DFT results

We ran r²SCAN+rVV10 on Ca6P3N in R-3 and found that its highest phonon frequency is 428 cm-1, its highest longitudinal phonon frequency at gamma is 428 cm-1, its mean phonon frequency is 213 cm-1, its Debye temperature of the mean phonon frequency is 409 K, its widest phonon gap is 0 cm-1 and its zero point energy is 39.6 meV/atom.